compound; symmetry; system; functional; remark; result
kyawthuite (BiSbO4); -; antimony self-interstitial (Sb_i); r²SCAN with HSE06 band edges; further charges may be stable; "transition level above valence band (+5/+3) 1.41 eV; transition level below conduction band (+5/+3) 2.88 eV; transition level above valence band (+3/+2) 3.33 eV; transition level below conduction band (+3/+2) 0.97 eV; transition level above valence band (+2/+1) 3.38 eV; transition level below conduction band (+2/+1) 0.91 eV"
Ag(AsF6)2; No. 2; (2-10)-oriented surface, top layer 2 F (out of Ag(AsF6)2), then AgAs2F10 (out of Ag(AsF6)2) and Ag(AsF6)2; r²SCAN+rVV10; -; "empty surface states below conduction bottom 0.15 eV; tensile surface stress averaged over directions 0.1 N/m"
ordered CaSe0.2S0.8; No. 12; fluorine-for-sulfur substitution (FS), 4i, frac. coords. 0.4 0 0.1, growth conditions minimizing the defect's E_form; r²SCAN with HSE06 band edges; -; "formation energy with Fermi level at valence band top (charge +1) -1.94 eV; formation energy with Fermi level at valence band top (charge 0) 1.24 eV"
Co2Fe0.25Zr0.75Al; No. 225; configurationally random alloy; r²SCAN; -; volume 13.2 Å³ per atom